According to r²SCAN, Ta$_2$NaN$_3$ (P6$_3$/mmc, no. 194) has an E$_f$ of -1.03 eV per atom.

According to r2SCAN+U, VP$_2$O$_7$ (P$\bar{1}$, no. 2) has an E$_f$ of -2.46 eV per atom.

According to r²SCAN, Al$_2$Zr$_3$N$_2$ (R$\bar{3}$m, no. 166) has an E$_f$ of -1.15 eV per atom.

According to r2SCAN+rVV10, ZrIn$_4$S$_8$ (R3m, no. 160) has an E$_f$ of -0.98 eV per atom.

According to r2SCAN+rVV10, Ni24Ge7S6 (P1) has an E$_f$ of -0.31 eV per atom.

According to r²SCAN, Ta5C4N (I4/m) has an E$_f$ of -0.78 eV per atom.

According to r²SCAN, RhPO$_4$ (Pnma, no. 62) has an E$_f$ of -1.68 eV per atom.

At the r2SCAN+rVV10 level, MoSnTiO$_7$ (P2$_1$/c, no. 14) shows an E$_f$ of -2.40 eV per atom.